Calculations on the gas-phase dissociative electron attachment e⁻ + SbBr → Sb⁻ + Br with PBE0-D3(BJ)//ωB97X-D3(BJ) (remark: not checked against measurements) yield a 0 K thermochemical limit for the reaction of 1.66 eV.